adsorbate-free W(110), Zr atom (bonded to 4 Cl, and to 4 W of the surface) of intact adsorbed ZrCl4, surface concentration Γ = 0.88 nm⁻² by r2SCAN on r2SCAN+rVV10 geometries (remark: partly dissociated, with a bond stretched by over 18%) => Bader charge of Zr (ground state) 1.63 e, Bader charge of Zr (with the core hole, counting its charge) 1.20 e, adsorbate's gain of Bader electrons with the core hole (which overstates the charge transfer) 1.31
monoclinic zirconia, beryllium-for-zirconium substitution (Be_Zr), charge 0, atom: Zr with 7 O at 2.04 to 2.29 Å and 1 Be at 2.79 Å, 2.8 Å from the defect by r²SCAN (remark: metastable, as the same atoms form a lower defect) => Bader charge of Zr (ground state) 2.65 e, change in the Bader charge of Zr (from the perfect crystal) -0.01 e
HZO (HfZrO4) [Pc], gallium-carbon pair (Ga_Hf–C_O), ferroelectric orthorhombic phase with alternating (001) planes of Hf and Zr, q = -3, at the O site neighboring 2 Hf at 2.12–2.24 Å and 2 Zr at 2.15–2.26 Å by r²SCAN => Bader charge of Zr (one atom 2.8 Å from the defect's centre) 2.50 e, Bader charge of Hf (one atom 2.8 Å from the defect's centre) 2.54 e, Bader charge of O (mean over 2 atoms 3.0 Å from the defect's centre) -1.33 e, Bader charge of O (one atom 3.3 Å from the defect's centre) -1.35 e, Bader charge of O (one atom 3.5 Å from the defect's centre) -1.33 e, Bader charge of O (mean over 2 atoms 3.6 Å from the defect's centre) -1.34 e
Zr on Ru's site in amorphous Ru72B28, mean over sites by r²SCAN (remark: a learned potential made the glass) => Bader charge of Zr 1.65 e, Bader volume of Zr 11.5 Å³, magnetic moment of Zr 0 μB, distance from Zr to its nearest atom 2.45 Å
zirconium interstitial in amorphous Si3N4, charge: 0, configurational average over supercells by r²SCAN (remark: a learned potential made the glass; the guest binds to a flaw of the glass in some cells) => Bader charge of Zr (at the start of migration) 2.11 e, net spin moment (at the start of migration) 0.0 μB, distance from Zr to its nearest atom (at the start of migration) 2.12 Å, strain energy of the glass (at the start of migration) 8.25 eV
one Zr atom on free-standing pristine monolayer 1T-HfSe2, where it lands by r2SCAN+rVV10 => Bader charge of Zr 1.32 e, Hirshfeld moment of Zr 0.59 μB, net spin moment 2 μB, shortest Zr-Se distance 2.53 Å, shortest Zr-Hf distance 3.25 Å
hexagonal tantalum nitride (TaN) [P-62m], zirconium-for-tantalum substitution (Zr_Ta), lowest-energy inequivalent site by r²SCAN => Bader charge of Zr 1.97 e, magnetic moment of Zr 0 μB, relaxation volume 3.0 Å³, shortest Zr-N distance 2.22 Å
hydroxylated α-Al2O3(0001) (15.3 bridging OH/nm²), Zr atom (in a molecule with no bond to the surface; bonded to 3 N and 5 C) of intact adsorbed ZrCp(NMe2)3, surface concentration Γ = 0.73 nm⁻² by r2SCAN on r2SCAN+rVV10 geometries => Bader charge of Zr (ground state) 2.28 e, Bader charge of Zr (with the core hole, counting its charge) 2.15 e, adsorbate's gain of Bader electrons with the core hole (which overstates the charge transfer) 0.07